Computed values

Formula; Symmetry; Functional; Atomic volume [Å³/atom]
Ga4NP2As; #160; rMS-RPBEl; 19.0
Rb2CsTcO4; #82; MACE-MPA-0 (machine-learned potential); 23.5
ScGa3Se2Te4; #160; rVV10; 27.1
Cd3Hg2S3Se2; #160; PET-OMat-S (machine-learned potential); 27.9